Computed values

monoclinic Al2BeMgN6Si2 in Pc was studied in r2SCAN, where its atomic volume equals 9.8 Å³/atom.

Within HSE06, cubic Ba2LuNbO6 in Fm-3m is found to have an atomic volume of 14.7 Å³/atom.